DFT results

[HSE06] BaSiP2O8 (space group C2/m, monoclinic), -2.4% biaxial strain parallel to (001), zero out-of-plane strain: calculated E_gap = 7.5 eV
[HSE06] Rb2MnCl6 (space group Fm-3m, cubic), parallel spins: calculated E_gap = 2.1 eV
[TASK] Rb2SiH6 (space group Fm-3m), on the lattice of Cs2SiH6: calculated E_gap = 4.4 eV
[HSE06] Mg4IrNiIn2 (space group P-6m2, hexagonal): calculated E_gap = 0.0 eV